| crystal | symmetry | case | method | density of states within about 0.2 eV of the Fermi level [states/eV per atom] |
|---|---|---|---|---|
| Nb₂Fe | I4/mcm | (100) surface, 12.0 Å film | DFT-PBEsol | 1.168 |